v2-sregTM run on Ag2AsS4Zn [I-4] finished: electronic density of states near the Fermi level (within about 0.4 eV) = 0.305 states/eV per atom
OFR2 run on Sc4IrRh3Pt4Zn4 [P-43m] (remark: doubtful: it includes the strain energy of another functional's geometry) finished: ΔH_mix relative to ScRhPtZn (F-43m) and ScIrPtZn (F-43m) = 0.136 meV/atom